DFT results

Se2 Tl1 (I4/mcm, tetragonal) by r²SCAN => V/N 28.1 Å^3/atom
NaAgBeSiS4 (I-4) by r²SCAN => V/N 19.6 Å^3/atom
ScSb5O14 (P-1) by r²SCAN => V/N 11.6 Å^3/atom
Ca2 Ge5 Ir3 (Ibam, orthorhombic) by r²SCAN => V/N 18.1 Å^3/atom
N16 W1 Zr15 (Im-3m, cubic) by r²SCAN => V/N 11.9 Å^3/atom
Nb2 S6 Ti1 (P-3m1, trigonal) by LDA => V/N 17.5 Å^3/atom
Au1 Hf2 O12 P3 (R-3c, rhombohedral) by r²SCAN => V/N 14.3 Å^3/atom
Hf1 Mg3 N6 O3 Ti5 (C2/m, monoclinic) by r²SCAN => V/N 9.8 Å^3/atom
Al1 Os3 Ti2 (P-3m1, trigonal) by r²SCAN => V/N 14.2 Å^3/atom
N16 Ta3 W8 (P-3m1, trigonal), spin polarisation off by r²SCAN => V/N 11.4 Å^3/atom
In32 Pb1 S31 Sn8 (R3, rhombohedral) by r²SCAN => V/N 27.6 Å^3/atom
Be6 H12 Hg1 (R-3, rhombohedral) by r2SCAN+rVV10 => V/N 9.5 Å^3/atom